DFT results

r2SCAN+rVV10 gives Cu2SnSiTe4 [Fmm2] a formation energy of -0.04 eV atom⁻¹.
r2SCAN+U gives orthorhombic BaHo2CoO5 [Pnma] a formation energy of -3.20 eV atom⁻¹.
DFT (r2SCAN) predicts that monoclinic Ba2CeYO6 [P2_1/c] has a formation energy of -3.20 eV atom⁻¹.
DFT (r2SCAN) predicts that Y6RhPd2 [Immm] has a formation energy of -0.58 eV atom⁻¹.
DFT (r2SCAN) predicts that CaNiPtSi2 [I-4m2] has a formation energy of -0.82 eV atom⁻¹.
DFT (r2SCAN) gives η-carbide-type Ti4Ir2O a formation energy of -1.43 eV atom⁻¹.
r2SCAN+rVV10 predicts that monoclinic Cs2ThPuS4 [P2/m] has a formation energy of -1.97 eV atom⁻¹.
r2SCAN+U predicts that trigonal AgMgCrCl6 [P-31c] has a formation energy of -1.48 eV atom⁻¹.
DFT (r2SCAN) gives La2Pt9Zn [Cmmm] a formation energy of -0.87 eV atom⁻¹.
DFT (r2SCAN) gives LiSr2IO6 [C2/m] a formation energy of -2.03 eV atom⁻¹.
DFT (r2SCAN) predicts that hexagonal CoNiGe [P6_3/mmc] has a formation energy of -0.13 eV atom⁻¹.
DFT (r2SCAN) gives cubic ZrCoPtZn [F-43m] a formation energy of -0.63 eV atom⁻¹.
DFT (r2SCAN) gives tetragonal YSc4Zn5 [P4/mmm] a formation energy of -0.40 eV atom⁻¹.
DFT (r2SCAN) predicts that monoclinic Sc3Zr2TaN6 [C2/m] has a formation energy of -1.96 eV atom⁻¹.
r2SCAN+U gives trigonal BaAg2MnV2O8 [P-3] a formation energy of -2.14 eV atom⁻¹.
r2SCAN+rVV10 gives tetragonal Fr2UTe4 [I4/mmm] a formation energy of -0.94 eV atom⁻¹.
DFT (r2SCAN) predicts that orthorhombic Ca5LaZn6 [Cmmm] has a formation energy of -0.26 eV atom⁻¹.
r2SCAN+rVV10 gives Er2TeSe2 [Immm] a formation energy of -1.99 eV atom⁻¹.
r2SCAN+rVV10 gives CsNaPtCl6 [P312] a formation energy of -1.40 eV atom⁻¹.
DFT (r2SCAN) predicts that tetragonal TiTa2B2 [P4/mbm] has a formation energy of -0.73 eV atom⁻¹.
DFT (r2SCAN) gives monoclinic CsBeUN3 [P2_1/m] a formation energy of -1.11 eV atom⁻¹.
Experimentally, CuF2 (P21/c) has a formation enthalpy of -1.862 eV/atom (single crystal, 298.15 K, fluorine combustion calorimetry). DFT (r2SCAN) predicts that orthorhombic CuF2 [Pbcn] has a formation energy of -1.83 eV atom⁻¹.
DFT (r2SCAN) predicts that monoclinic Zr3Ni4Al2 [C2/m] has a formation energy of -0.52 eV atom⁻¹.
DFT (r2SCAN) gives tetragonal Sc4MnAg3 [P4/mmm] a formation energy of -0.21 eV atom⁻¹.